DFT results

pristine W(110), surface W atom (bonded to 10 W, and to 2 C of the adsorbate; level with the adsorbate-free surface's top heavy atom; one of 2 alike) beside reacted hexafluorobutadiene (split into 3 × F (on W) and C4F3 (on W)), coverage 0.88 × 10¹⁴ cm⁻²
functional: r2SCAN on r2SCAN+rVV10 geometries
remark: other products may be lower
ground-state Bader charge of W: 0.36 e
net Bader charge of the core-ionized tungsten atom, core-hole charge included: -0.23 e